Computed values

cubic Sc3AlN4 (P-43m, no. 215), under uniaxial strain of +0.75% in the [110] direction / r2SCAN / hole mass (harmonic mean over directions) 1.960 m_e / energy relative to the unstrained cell 0.324 meV/atom / uniaxial stress, positive in tension 1.084 GPa
tetragonal barium titanium oxide (P4mm, no. 99), -2% (001) biaxial strain / PBEsol / strain normal to the (001) plane 3.064 %
rhombohedral ScAlN2 (R-3m, no. 166) / AM05 / bulk modulus 227 GPa
tetragonal Be3ZnO4 (I-42m, no. 121), +1% (001) biaxial strain / PET-MAD-S 1.6 (machine-learned potential) / volume 8.0 Å³/atom
luzonite-type In3GaAs4 (P-43m, no. 215) / LDA / density 5.678 g/cm³ / mean distance to the nearest neighbour 2.516 Å / lattice constant a 5.932 Å / mean distance from the As site to its 4 nearest neighbours 2.570 Å
hexagonal AlB3N4 (P-6m2, no. 187) / LDA / calculated smallest direct gap 3.440 eV
In3Ga3WO12 (R3) / PET-MAD-S 1.6+D3(BJ) (machine-learned potential) / shear modulus (Hill average) 51.06 GPa / Young's modulus (Hill average) 139.0 GPa / elastic constant C11 218.2 GPa / elastic constant C12 109.2 GPa / elastic constant C13 140.3 GPa / elastic constant C33 335.2 GPa
C14 TiMn2, under uniaxial strain of -1.5% in the [1-100] direction / PBEsol / density of states within about 0.4 eV of the Fermi level 1.280 states/eV per atom / energy relative to the unstrained cell 1.389 meV/atom / uniaxial stress, positive in tension -2.533 GPa